First-principles data

According to DFT (PBEsol), Hf2SSe3 [P-3m1, trigonal] (P-3m1 order with 12% unlike pairs) (remark: doubtful: it includes the strain energy of another functional's geometry) has an energy relative to the P3m1 order of 2.756 meV/atom.

At the r2SCAN meta-GGA level, Cu [Fm-3m] shows an elastic constant C44 of 90.56 GPa, a Poisson's ratio (Hill average) of 0.342, a longitudinal speed of sound in a polycrystal of 5.088 km/s, a transverse speed of sound in a polycrystal of 2.496 km/s and an elastic Debye temperature of 370.1 K. Experiment gives it a C44 of 75 GPa (from elastic measurements), a Poisson's ratio of 0.35 (fcc, 293 K), a longitudinal speed of sound of 5 km/s (298 K), a transverse speed of sound of 2320 m/s, or 2.32 km/s (A1 (fcc)) and a Debye temperature of 345 K (approximate).